DFT results

BEEF-vdW gives a neutral Ni vacancy defect (next to 8 Al and 4 Ni) in Al5Ni3PtTi (P1, #1) (30-atom cell, from the pure elements) (remark: doubtful: it includes the strain energy of another functional's geometry) a defect formation enthalpy ΔH_f of 1.3 eV. PBEsol predicts that neutral Ga on the W site in GaCo2W (P4/mmm, #123) (32-atom cell, from the pure elements) has a defect formation enthalpy ΔH_f of 0.2 eV. MACE-MPA-0 (machine-learned potential) gives a neutral O interstitial in BiAg2NaBr6 (R3, #146) (30-atom cell, from the pure elements) a defect formation enthalpy ΔH_f of 0.2 eV. PBEsol predicts that a neutral Li interstitial in GeSi11 (C222, #21) (24-atom cell, Ge-rich) has a defect formation enthalpy ΔH_f of 0.1 eV.